compound & system & method & Sc-O distance (bond to the leaving group) [Å] \\
\hline
third intermediate in the aqueous cleavage of the Sc-O bond of ScF2(H2O)-OSc(OH)2(H2O) (a cluster model of Sc2O3) by H2O2 (keeping its O-O bond) & 3 further explicit waters, etchant at 1 mol/L, a path on which the metal first binds the new group; at this point: with the bond whole and a new group other than water on the metal & B3LYP-D4/C-PCM & 2.119 \\